tetragonal BaIrRhP2 in I-4m2, tetragonal
functional: r²SCAN
elastic constant C33: 129.7 GPa
elastic constant C44: 34.13 GPa
Poisson's ratio (Hill average): 0.275
longitudinal speed of sound in a polycrystal: 4.633 km/s
transverse speed of sound in a polycrystal: 2.580 km/s
elastic Debye temperature: 315.6 K

hexagonal BaYSi4 in P6/mmm, hexagonal
functional: r²SCAN
calculated band gap: 0.00 eV

orthorhombic In3Al2N4As in Imm2, orthorhombic, biaxial ε∥ = -0.8%, (001) plane
functional: PET-MAD-S 1.6 (machine-learned potential)
energy relative to the unstrained cell: 0.930 meV/atom
mean in-plane stress, positive in tension: -1.231 GPa

tetragonal Ga2CS in P-4m2, tetragonal, constrained to the Al2CS lattice
functional: AM05
calculated smallest direct gap: 1.981 eV

hexagonal SrHOF in P63mc, hexagonal
functional: HSE06
volume: 13.7 Å³/atom

tetragonal Ir5GaAl4 in P4/mmm, tetragonal
functional: LDA
density of states within about 0.2 eV of the Fermi level: 0.309 states/eV per atom

tetragonal LuPd5Al2 in I4/mmm, tetragonal, constrained to the NpPd5Al2 lattice
functional: PBEsol
density of states within about 0.2 eV of the Fermi level: 0.271 states/eV per atom

monoclinic Nb2SeS in Cm, monoclinic
functional: r²SCAN
volume: 16.8 Å³/atom

tetragonal Co2Pt2Cu3 in I4mm, tetragonal
functional: r2SCAN+rVV10
magnetic moment: 0.64 μB/atom

hexagonal Zr3Zn4Si2 in P-62m, hexagonal
functional: r²SCAN
formation energy: -0.51 eV/atom

tetragonal Ta2Pt in I4/mcm, tetragonal
functional: LDA
density of states within about 0.2 eV of the Fermi level: 0.743 states/eV per atom

trigonal V2Re2S3Te5 in P3m1, trigonal
functional: r2SCAN+rVV10
density of states within about 0.4 eV of the Fermi level: 0.443 states/eV per atom
spin polarisation near the Fermi level: 29.29 %

trigonal MoSiGe in P3212, trigonal, biaxial ε∥ = -0.75%, (11-20) plane
functional: r²SCAN
strain normal to the (11-20) plane: 0.395 %

orthorhombic ScBiO4 in Cmmm, orthorhombic, biaxial ε∥ = +1%, (010) plane
functional: WC
median energy of the optical transitions: 5.729 eV

rhombohedral Mn3GaVSe8 in R3m, rhombohedral
functional: MACE-MPA-0 (machine-learned potential)
shear modulus (Hill average): 22.05 GPa
Young's modulus (Hill average): 54.74 GPa
elastic constant C11: 68.97 GPa
elastic constant C12: 25.03 GPa
elastic constant C13: 14.38 GPa
elastic constant C33: 72.14 GPa

MgCu2In2S5 in P1
functional: HSEsol
calculated smallest direct gap: 1.060 eV